orthorhombic Y$_2$RhIrSi$_4$ in No. 38 by r2SCAN → bulk modulus B$_0$ 137 GPa
orthorhombic NiRh$_4$Ir in No. 36 by r2SCAN → N_3d(E$_F$) of Ni in states/(eV·Ni atom) 1.24, N_4d(E$_F$) of Rh in states/(eV·Rh atom) 1.22, N_5d(E$_F$) of Ir in states/(eV·Ir atom) 1.01
rhombohedral K$_4$Ce$_3$MnSe$_8$ in No. 166 by r2SCAN+rVV10 → degree of spin polarization of the current 100 %
trigonal BaRhRuO$_6$ in No. 149 by r2SCAN → maximum spin moment within an atomic sphere 1.11 μ_B
orthorhombic Mg$_2$Pd$_5$Si$_3$ in No. 36 by r2SCAN → per-atom electron population of the occupied Pd(4d) states 9.4, occupied Pd 4d band centre relative to E$_F$ -3.94 eV, per-atom electron population of the occupied Si(3p) states 3.1, occupied Si 3p band centre relative to E$_F$ -4.08 eV
tetragonal Fr$_2$NiCl$_4$ in No. 139 by r2SCAN+U+rVV10 → energy above the ground-state hull 41 meV/atom, ρ 5.06 g/cc, E$_{form}$ (SOC) -1.723 eV/atom
triclinic C$_{11}$H$_{10}$BrN$_3$O in No. 2 by r2SCAN+rVV10 → E$_{form}$ -0.04 eV/atom
hexagonal La$_2$CoSi$_3$ in No. 191 by r2SCAN → N_5d(E$_F$) of La in states/(eV·La atom) 0.51, N_4f(E$_F$) of La in states/(eV·La atom) 0.063, N_3d(E$_F$) of Co in states/(eV·Co atom) 1.18, N_3p(E$_F$) of Si in states/(eV·Si atom) 0.16